DFT results

LDA predicts that InGa3Al2As2Sb4 (space group No. 5) (remark: doubtful: it includes the strain energy of another functional's geometry) has a mixing enthalpy with respect to F222 In2AlAsSb2 and F222 Ga2AlAsSb2 of 4.035 meV atom⁻¹.